Computed values

BaSi4O9 [P-6c2] by M05-2X => calculated direct band gap 9.468 eV
marshite (CuI) by GW (G0W0@PBE) => calculated direct band gap 1.805 eV; vs experiment: band gap = 3.1 eV (approximate value)
W3MoO12 [I4mm] by hybrid DFT (HSE06) => calculated direct band gap 1.466 eV, median energy of optical transitions 6.508 eV
GaAl4As4Sb [Imm2], +1.5% biaxial strain in the (001) plane by LC-ωPBE (remark: doubtful: the k-mesh, or the interpolation on it, may be too coarse) => calculated direct band gap 7.116 eV
PbBiSbTe4 [P2_1/m] by hybrid DFT (HSE06) => calculated direct band gap 0.808 eV
ZnSn3O4 [I4mm] by DFT (r2SCAN) => calculated direct band gap 2.168 eV
Sn3Zn3Se5Te [P3m1] by hybrid DFT (HSE06) => calculated direct band gap 0.916 eV
SrPb2SnTe4 [P4/mmm] by HLE17 => calculated direct band gap 1.398 eV